Calculated properties

1. FeNbSe₄ (iron niobium selenide) in Cm, No. 8, nanosheet, 2 monolayers: r²SCAN+rVV10 (remark: doubtful) DOS at the Fermi level 0.234 states/eV per atom
2. AgSi₄ (silver silicide) in Fmmm, No. 69: SCC-DFTB (tight binding) DOS at the Fermi level 0.442 states/eV per atom
3. (112̄0)-oriented Si₂CGe surface in R3m, No. 160, 8.4-Å-thick slab: r²SCAN (remark: doubtful: the cells may differ in a second way, such as a distortion that only some of them made, so their differences needn't come from the stated change) DOS at the Fermi level 0.171 states/eV per atom
4. SbGaSe₂Te in R3m, No. 160, nanosheet, 2 monolayers: PBE+D3(BJ) DOS at the Fermi level 0.164 states/eV per atom
5. NbW₂S₄Se₂ in Cm, No. 8, nanosheet, 2 monolayers: PBE+D3(BJ) (remark: doubtful) DOS at the Fermi level 0.453 states/eV per atom
6. RhCo in Amm2: GGA-PBEsol DOS at the Fermi level 1.408 states/eV per atom, spin polarisation near the Fermi level -11.40 %, largest on-site spin moment 1.722 μB
7. CuNi2I6 in C2/m, sheet, 1 layer: WC (remark: not the ground state) DOS at the Fermi level 0.633 states/eV per atom, spin polarisation near the Fermi level 47.35 %, largest on-site spin moment 1.134 μB
8. TaS₂ (tantalum sulfide) in R3̄m, No. 166, nanosheet, 3 monolayers: PBE+D3(BJ) DOS at the Fermi level 0.492 states/eV per atom
9. (0 1 0)-oriented ordered PtGe₀.₅Si₀.₅ surface in P2₁/m, No. 11, 7.3-Å-thick slab: r²SCAN (remark: doubtful) DOS at the Fermi level 0.328 states/eV per atom
10. TaSi2 in I4/mmm: BLYP DOS at the Fermi level 0.282 states/eV per atom, Fermi velocity averaged over the Fermi surface 7.670 10⁵ m/s
11. CoB (cobalt boride) in Pnma, No. 62, (1 0 0) surface, 10.2-Å-thick slab: r²SCAN DOS at the Fermi level 0.421 states/eV per atom
12. MgTiAgTl in F-43m, (110) surface, 9.6 Å film: GGA-PBE (remark: doubtful) DOS at the Fermi level 0.779 states/eV per atom
13. Ti₂FeS₂Se₂ in C2/m, No. 12: r²SCAN DOS at the Fermi level 0.632 states/eV per atom
14. FeO (iron oxide) in P4₂/mmc, No. 131, (1 0 1) surface, 4.9-Å-thick slab: GGA-PBE (remark: not the ground state) DOS at the Fermi level 0.558 states/eV per atom, spin polarisation near the Fermi level -85.72 %, largest on-site spin moment 2.867 μB
15. AgSe (silver selenide) in C2/c, No. 15, (0 1 0) surface, 6.2-Å-thick slab: GGA-PBEsol DOS at the Fermi level 0.981 states/eV per atom
16. (1 1 0)-oriented Zr₂CN surface in P4/mmm, No. 123, 11.5-Å-thick slab: GGA-PBE DOS at the Fermi level 0.233 states/eV per atom
17. TiPS₃ in R3̄, No. 148, nanosheet, 3 monolayers: PBE+D3(BJ) DOS at the Fermi level 0.508 states/eV per atom, spin polarisation near the Fermi level 21.93 %
18. MoN (molybdenum nitride), (112̄0)-oriented slab, thickness ≈ 7 Å: r²SCAN DOS at the Fermi level 0.662 states/eV per atom
19. TaSe₂ (tantalum selenide) in P6₃/mmc, No. 194, nanosheet, 5 monolayers: r²SCAN+D3(BJ)-ATM+SOC DOS at the Fermi level 0.760 states/eV per atom
20. Ti-Mo compound TiMo in Cmmm, No. 65, (0 1 0) surface, 11.7-Å-thick slab: LDA DOS at the Fermi level 1.197 states/eV per atom
21. (1 1 1)-oriented CaF2-type NiSi₂ surface, 9.3-Å-thick slab: r²SCAN DOS at the Fermi level 0.216 states/eV per atom
22. (1 0 1)-oriented δ′-Ti₂N surface, 11.2-Å-thick slab: PW91 DOS at the Fermi level 0.767 states/eV per atom
23. MgP₂TiS₆ in C2, No. 5: PBE+D3(BJ) (remark: not the ground state) DOS at the Fermi level 0.397 states/eV per atom, spin polarisation near the Fermi level 50.44 %, largest on-site spin moment 1.047 μB
24. WMoTe4 in Pm, sheet, 2 layers: optB88-vdW DOS at the Fermi level 0.185 states/eV per atom